Simulation summary

Q: What does r²SCAN give for an O atom (bonded to 2 In, 1 Ga and 1 Zn; 3.22 Å from the defect) at interstitial H (charge -1; as H on metal; nearest metals Zn at 1.7 Å, In at 2.1 Å, Zn at 2.9 Å, Ga at 3.0 Å and In at 3.2 Å) in am-InGaZnO4 (remark: not checked against measurements; a learned potential made the glass; usually not the lowest form at this charge; includes a lasting rearrangement of the glass; without the cell's charged background, about 0.2 eV higher per unit of positive charge; with the core hole its sign may differ)?
A: The O 1s binding energy shift in the initial-state approximation, relative to the O mean in the pristine film is 0.16 eV and the initial-state chemical shift of the O 1s XPS binding energy from the same atom's defect-free value is -0.03 eV.

Q: What does r²SCAN give for an O atom (bonded to 1 In and 2 Zn; to 1 In, 1 Ga and 1 Zn without the defect; 2.44 Å from the defect) at an O vacancy holding one H (charge -1; as H on metal; the missing O was bonded to 2 Ga and 1 Zn; nearest metals Ga at 1.6 Å, Zn at 2.0 Å, In at 3.0 Å, Zn at 3.2 Å and Zn at 3.4 Å) in amorphous In-Ga-Zn oxide (In:Ga:Zn = 1:1:2) (remark: not checked against measurements; a learned potential made the glass; it may ionize in a larger cell; metals trap two of the electrons, and in HSE06 such forms are almost never as stable as charge +1; includes a lasting rearrangement of the glass; without the cell's charged background, about 0.2 eV higher per unit of positive charge; with the core hole its sign may differ)?
A: The O 1s binding energy shift in the initial-state approximation, relative to the O mean in the pristine film is -0.75 eV and the initial-state chemical shift of the O 1s XPS binding energy from the same atom's defect-free value is -0.45 eV.

Task: estimate the r²SCAN result for an O atom (bonded to 3 In and 1 Ga; 2.99 Å from the defect) at an O vacancy (charge +2; the missing O was bonded to 2 In and 2 Zn; nearest metals Zn at 2.2 Å, Zn at 2.7 Å, In at 2.9 Å, Ga at 3.1 Å and Ga at 3.1 Å) in amorphous indium gallium zinc oxide with an atomic ratio of In:Ga:Zn = 3:1:1 (remark: not checked against measurements; a learned potential made the glass; without the cell's charged background, about 0.2 eV higher per unit of positive charge; with the core hole its sign may differ).
Answer: O 1s binding energy shift in the initial-state approximation, relative to the O mean in the pristine film 0.65 eV and initial-state chemical shift of the O 1s XPS binding energy from the same atom's defect-free value -0.04 eV

Task: estimate the r²SCAN result for an O atom (bonded to 3 In and 1 Zn; 2.90 Å from the defect) at interstitial H (charge -1; as a hydroxyl; nearest metals Zn at 2.3 Å, Zn at 2.5 Å, In at 2.8 Å, In at 2.8 Å and Zn at 2.9 Å) in amorphous In-Ga-Zn oxide (In:Ga:Zn = 3:1:2) (remark: not checked against measurements; a learned potential made the glass; it may ionize in a larger cell; metals trap two of the electrons, and in HSE06 such forms are almost never as stable as charge +1; without the cell's charged background, about 0.2 eV higher per unit of positive charge; with the core hole its sign may differ).
Answer: O 1s binding energy shift in the initial-state approximation, relative to the O mean in the pristine film -0.20 eV and initial-state chemical shift of the O 1s XPS binding energy from the same atom's defect-free value -0.02 eV